First-principles data

PBE0 predicts that HORb (Pnma) has a net magnetic moment μ of 0.00 μB/atom. VASP (PBEsol) predicts that SnSe doped to 10^16 cm⁻³ with sodium and grown at 540 °C with the anion chemical potential a fraction 1 of the way from the anion-poor to the anion-rich limit has a log10 of the p-type carrier density in 1/cm³ of 20.19 and a log10 of the compensating charge density in cm⁻³ of 14.01. DFT (PBE) predicts that Ta Σ5(310) with two B has a separation work of 5.08 J/m², a segregation energy E_seg of -2.71 eV per solute, a solute embrittlement potency (EP) of -1.74 eV per solute and a segregation energy E_seg of the most weakly bound solute atom of -2.74 eV. r2SCAN meta-GGA gives GaInO₄Zn (R3m) a heat of formation of -1.88 eV atom⁻¹. DFT (PBE) gives the (0001) surface plane of Ag₅Ba (P6/mmm) a specific surface energy of 0.65 J/m². r2SCAN meta-GGA gives BaCCl (C2/m) a volume per atom of 27.8 Å³ per atom. VASP (PBEsol with hybrid band edges) gives Si_(1−x)Ge_x (x = 5%) doped with 10^16.1 cm⁻³ Ga and grown at 700 °C (remark: an upper limit) a log10 of the compensating charge density in cm⁻³ of 12. HSE06 (33% exact exchange in cubic BN) defect energies in mass action gives diamond (C), doped with 10^17.5 cm⁻³ B, grown at 800 °C with 10^−1 bar of hydrogen, annealed at 600 °C (remark: hydrogen from H2 or its compound with the anion, whichever gives it the lower chemical potential) a log10 of the p-type carrier density in 1/cm³ of 15.82, a base-10 logarithm of the equilibrium solubility in cm⁻³ of 17.10 and a supersaturation of the dopant of 0.163 eV. r2SCAN+rVV10 predicts that the (0001) surface plane of Br₂Cd₃ (P3̄m1) (remark: perhaps lowered by a distortion) has a specific surface energy of 0.10 J/m². r2SCAN+rVV10 gives Ag₃S₄Ta (P4̄3m) a heat of formation of -0.52 eV atom⁻¹. r2SCAN+rVV10 predicts that AlCOSc (P3m1) has a theoretical density of 3.59 g/cm^3, a decomposition energy ΔEd (compound minus competing phases) of 11 meV/atom and an E_coh of 6.58 eV atom⁻¹. r2SCAN meta-GGA gives Pd₂PtSn₃ (P6₃/mcm) a volume per atom of 20.2 Å³ per atom. r2SCAN+rVV10 gives tetragonal CsPb2Br5 (I4/mcm) a net magnetic moment μ of 0.00 μB/atom. r2SCAN+rVV10 predicts that AgPb₃Se₄ (I4/mcm) has a net magnetic moment μ of 0.00 μB/atom. r2SCAN meta-GGA predicts that F₇TaZn (Imma) has a volume per atom of 16.4 Å³ per atom. r2SCAN meta-GGA predicts that the (110) surface plane of full-Heusler Ru₂SiTi has a specific surface energy of 2.70 J/m². DFT (PBEsol) predicts that Y3Si5 on Si, Sc first, 1/3 In in plane 1, doped to 2.5 × 10²⁰ cm⁻³ has a separation work of 2.80 J/m². r2SCAN meta-GGA gives H₂Na₃O₄Y (R3̄m) a net magnetic moment μ of 0.00 μB/atom. r2SCAN meta-GGA predicts that the (011̄) surface plane of Be₄N₁₂P₆S (P1) (remark: may be polar) has a specific surface energy of 1.68 J/m². r2SCAN+rVV10 gives Be₉H₄O₇ (I4̄m2) a theoretical density of 2.26 g/cm^3, a decomposition energy ΔEd (compound minus competing phases) of 54 meV/atom and an E_coh of 5.30 eV atom⁻¹. B3LYP-D3(BJ) energies with OrbMol vibrations in transition-state theory predicts that GeH3[N(CH3)2] (T = 120 °C) has a log10 selectivity towards oxide of 9.14. r2SCAN meta-GGA gives GaTi₂Zr (Cmcm) a net magnetic moment μ of 0.00 μB/atom. r2SCAN+rVV10 gives the (111) surface plane of cubic Rb₃Sb (Fm3̄m) an ionization energy of 2.00 eV. In the lab, Rb3Sb (P63/mmc) shows an ionisation energy of 2.2 eV (film, effective photoemission threshold of photocathode). DFT (PBE) predicts that the (100) surface plane of antiperovskite CdNNi₃ (non-spin-polarized) has a specific surface energy of 1.20 J/m².